First-principles data

NbTaAl2Ba4O12 (I4/mmm) was studied in MACE-MPA-0 (machine-learned potential), where its E_form equals -3.02 eV per atom.